First-principles data

aqueous-phase oxidation of Si(SiH3)(OH)2-SiH3 (a model cluster for silicon) by HO2⁻ at the Si-Si bond, stepwise oxidation mechanism, 2 additional explicit waters, etchant concentration 1 mol/L; DLPNO-CCSD(T)/CBS//B3LYP-D4 plus ωB97M-V/SMD solvation (remark: this method missed its lab check); Gibbs energy barrier at 25 °C (largest rise from the reactants or any minimum reached first) 21.8 kJ/mol; log10 of the Eyring rate per bond in s⁻¹ (25 °C, 1 mol/L of etchant) 9.0
bixbyite O3Sc2, interstitial Au atom, chemical potentials referenced to the elemental phases; r2SCAN with HSE06 band edges (remark: a lower state may be missing; not checked against measurements); formation energy with Fermi level in mid gap 5.67 eV; most stable charge with Fermi level in mid gap 1 e
C11b MoSi2(110) / 4 atomic planes of bcc W(110) / C11b MoSi2(110) junction, bottom/middle/top, surface cell ratio 4:10:4, ε_max = 0.7%, in-plane rotation of close-packed rows between adjacent crystals 4° (lower interface), 4° (upper interface); LAK + Landauer transport (remark: the same calculation in r2SCAN missed its lab check on sharp joins of pure metals; an idealized interface; sensitive to the cell, as the crystal has few channels); specific resistance 20.7 fΩ m²; mean electron reflection probability 68.3 %; Landauer conductance per area 0.03307 ×10¹⁵ S/m²
WSi2(110)/w-AlN(0001)/WSi2(110) heterostructure under short-circuit boundary conditions, 8 cation planes thick, tetragonal WSi2 strained to fit the film, abrupt single-domain model, polarized from bottom to top, with one N vacancy in the outermost layer at the top interface, one per 75 Å², neutral cell; r2SCAN+rVV10 (remark: not checked against measurements; an electrode reconstructed); distance from the emptied site to the nearest Al (after relaxation) 1.75 Å
cleavage of the Ge-H bond of GeH2(SiH3)-H (a cluster model of SiGe) by HF2⁻ with NH4⁺ in aqueous solution, reactants plus 3 explicit H2O, preformed etchant complex conc. 1 M, direct non-adduct route; LC-ωPBE-D3(BJ)/SMD//B3LYP-D4 (remark: this method missed its lab check; the change with temperature is unreliable; ωB97M-V's barriers for Ge and SiGe are far above those from measured etch rates); log10 of the Eyring rate per bond in s⁻¹ (80 °C, 1 mol/L of preassociated etchant) -8.5
Mo(PF3)5 adsorbed on Mo/Si-terminated tetragonal MoSi2(110); rev-vdW-DF2; net Bader charge on the adsorbate -0.63 e; work function change on adsorption (one adsorbate per 1.61 nm²) 0.56 eV; highest harmonic wavenumber of the adsorbate 869 cm-1
N4Si3 [P31c, #159], α-Si3N4-type, uniaxial tension along [0001], other stresses relaxed; r2SCAN; transverse strain (along [1-100], at 15% tensile strain) -3.2 %; transverse strain (along [1-100], at 17.5% tensile strain) -3.7 %; transverse strain (along [1-100], at 20% tensile strain) -4.2 %; transverse strain (along [1-100], at 22.5% tensile strain) -4.8 %; transverse strain (along [1-100], at 25% tensile strain) -5.3 %; transverse strain (along [1-100], at 27.5% tensile strain) -5.9 %
AlRh [Pm-3m, #221], Pt-for-Al substitution, rich limits from the elemental reference phases or the onset of spontaneous vacancy formation, neglecting secondary compound phases; r2SCAN (remark: not checked against measurements); solution energy (Rh-rich, Pt from bulk Pt) 0.24 eV; solution energy (Al-rich, Pt from bulk Pt) 2.02 eV